DFT results

[rev-vdW-DF2] reaction Ni(CH2CHCH2)(Cp)* → Ni(CH2CHCH2)* + (Cp)* on Ni/Si-terminated NiSi(111) precovered with 2.6 N(CH3)2 per nm², in-plane cell area 1.16 nm² (remark: this method missed its lab check on clean surfaces' barriers; the barrier may be too high, as the path starts above the reactants' lowest state; the layer rearranges into a higher form than its reference, and a lower one may exist; the clean surface was searched harder than the layer; it binds differently on the clean surface; the clean surface's value is doubtful): ETS(covered) − ETS(clean), both relative to the gas phase = 1.06 eV